Calculated properties

thermal (non-plasma) ALD of ZrAl3 on Al-terminated ZrAl3(110) with the D0₂₃ structure, using ZrF4, AlI3 and H2 in sequence (doses: 10 Pa for 2 s then 100 Pa for 10 s then 100 Pa for 10 s, with 5 s purges) was studied in a mean-field microkinetic model on rev-vdW-DF2 (worse than guessing on published processes) (remark: this model missed its lab check; saturation is unsure, as dense layers rebuild the surface; no growth of ZrAl3, with solid ZrI3 favoured; that may be false, as this functional puts deposition too far uphill; growth may be false, as a reactant would probably just condense), where its net Al deposition per ALD cycle at 100 °C equals -0.013 atoms/nm² and its net Zr deposition per ALD cycle at 100 °C equals 0.00 atoms/nm². Within a mean-field microkinetic model on r2SCAN+rVV10//rev-vdW-DF2 (worse than guessing on published processes), thermal ALD of NiAl on Al-terminated NiAl(100) from Ni(dmap)2, then AlH(CH3)2 (doses: 10 Pa for 2 s then 100 Pa for 10 s, with 5 s purges, dmap: 1-dimethylamino-2-propoxide) (remark: this model missed its lab check; growth from the precursor alone may be false; the precursor already loosens a ligand as it lands; the model has no sink for the precursor's carbon, so any that stays limits growth; saturation is unsure, as dense layers rebuild the surface; unlimited, CVD-like growth from an endless supply of gas, off the film's composition, with solid C favoured; the co-reactant alone keeps depositing its own metal; not yet steady) is found to have a net Al deposition per ALD cycle at 300 °C of 190000 atoms/nm², a net Ni deposition per ALD cycle at 300 °C of 38000 atoms/nm², a net Al deposition per ALD cycle at 400 °C of 1e+06 atoms/nm² and a net Ni deposition per ALD cycle at 400 °C of 14 atoms/nm².